r2SCAN meta-GGA gives a β-NaN3(01-12) slab a surface energy of 0.16 J/m².